Simulation summary

With transition-state theory on ωB97M-V//r2SCAN+rVV10, we obtain for MoO2Cl2 adsorbed on a full inhibitor layer of HCOOH (bound by HCOOH + OH* → CHO2* + H2O; 4.5 per nm²) on amorphous Al2O3 with 7.2 OH per nm² (1.11 nm² cell, gas at 10 Pa) (remark: not checked against measurements; one patch of a glass that a learned potential made; the slab has a lower form; with estimated vibrations) a log10 of the equilibrium fractional coverage by the intact molecule, ignoring reactions (400 °C) of -5.7.

Calculations on HCO* ⟶ CH* + O* at the Si-terminated (011) facet of PtSi (lattice constants b < a < c) with rev-vdW-DF2 yield a C-O distance in the transition state (breaking bond) of 2.39 Å, a magnitude of the transition state's imaginary frequency (rigid slab) of 236 cm-1, a net Bader charge on the adsorbate in the transition state of -2.00 e and a zero-point correction to the forward barrier of -0.08 eV.